At the r2SCAN+rVV10 level, Fm-3m BaF2(111) on R3m MoS2(0001) shows a work of separation of 0.266 J/m², a shortest distance across of 2.92 Å and an interface dipole of 0.132 eV.
At the r2SCAN+rVV10 level, the KBr (100)/c-BN (110) interface shows a work of separation of 0.249 J/m², a shortest distance across of 3.14 Å and an interface dipole of -0.192 eV.
According to r2SCAN+rVV10, the Ba2CaWO6 (112)/cubic HfO2 (110) interface, coincidence cell 2 has a work of separation of 2.42 J/m², a shortest distance across of 1.86 Å and an interface dipole of 0.120 eV.
At the r2SCAN+rVV10 with HSE06 band edges level, Mg2PN3 (100) covered by Ag (100) (remark: this method failed a lab check: a barrier's change between two metals on one substrate) shows an electron barrier of 3.52 eV and a hole barrier of 1.63 eV.
According to r2SCAN, CaZr2Ir2 (I4/mmm) has a volume of 22 Å³/atom.
At the r2SCAN+rVV10 level, the V (110)/MoSe2 (0001) interface (remark: this method failed a lab check: work of separation) shows a work of separation of 1.76 J/m².
According to r2SCAN+rVV10, the FeAs2 (010)/hexagonal CdS (10-10) interface has a work of separation of 0.685 J/m², a shortest distance across of 2.38 Å and an interface dipole of 0.108 eV.
At the r2SCAN+rVV10 level, the TaO2 (101)/MgAl2O4 (111) interface, coincidence cell 2 (remark: this method failed a lab check: work of separation) shows a work of separation of 2.70 J/m².
At the r2SCAN level, monoclinic ScHf5N6 (scandium hafnium nitride) (C2/m, #12) shows a density of 12.28 g/cm³, an energy above competing phases of 13 meV/atom, a cohesive energy of 7.40 eV/atom and a states at Fermi level of 0.28 per eV per atom.
At the r2SCAN+rVV10 level, the RbO (011)/ε-GaSe (0001) interface shows a work of separation of 0.250 J/m², a shortest distance across of 3.44 Å and an interface dipole of -2.10 eV.
According to r2SCAN+rVV10, the InP (110)/c-BN (110) interface has a work of separation of 0.264 J/m², a shortest distance across of 2.11 Å and an interface dipole of -0.550 eV.
At the r2SCAN+rVV10 level, the rhombohedral BaTiO3 (11-20)/SnO2 (100) interface, coincidence cell 2 shows a work of separation of 1.50 J/m², a shortest distance across of 2.01 Å and an interface dipole of -1.79 eV.